Computed values

tetragonal GaAlCo2Ir2FeHf [P-4m2, #115], SL with (m, n) = (1, 1); MACE-MPA-0 (machine-learned potential); V/N: 14.0 Å^3/atom
MgZnC [F-43m], 1 + 1 superlattice; GW (G0W0@HSE06); calculated electronic band gap: 1.35 eV